Computed values

[r2SCAN+U shifted to the HSE06 gap] CsPbMoF6 (Imma): direct absorption edge (α = 1 μm⁻¹) = 4.24 eV, calculated E_onset − E_g = 1.02 eV, direct absorption edge (α = 10 μm⁻¹) = 5.53 eV, α_dir(589 nm) = 0.00 per μm, ideal solar cell efficiency for a 0.5 μm thick absorber with direct absorption only = 0.2 %
[r2SCAN shifted to the HSE06 gap] Li2Pb9(P4O13)2(P2O7)2 (P-1): direct absorption edge (α = 1 μm⁻¹) = 5.45 eV, calculated E_onset − E_g = 0.17 eV, direct absorption edge (α = 10 μm⁻¹) = 6.10 eV, α_dir(589 nm) = 0.00 per μm, ideal solar cell efficiency for a 0.5 μm thick absorber with direct absorption only = 0.0 %
[r2SCAN shifted to the HSE06 gap] AcSiBO5 (P3_121): direct absorption edge (α = 1 μm⁻¹) = 7.75 eV, calculated E_onset − E_g = 0.79 eV, direct absorption edge (α = 10 μm⁻¹) = 8.51 eV, α_dir(589 nm) = 0.00 per μm, ideal solar cell efficiency for a 0.5 μm thick absorber with direct absorption only = 0.0 %
[r2SCAN+rVV10 shifted to the HSE06 gap] Li3YBr6 (C2/c): direct absorption edge (α = 1 μm⁻¹) = 5.53 eV, calculated E_onset − E_g = 0.24 eV, direct absorption edge (α = 10 μm⁻¹) = 5.74 eV, α_dir(589 nm) = 0.00 per μm, ideal solar cell efficiency for a 0.5 μm thick absorber with direct absorption only = 0.0 %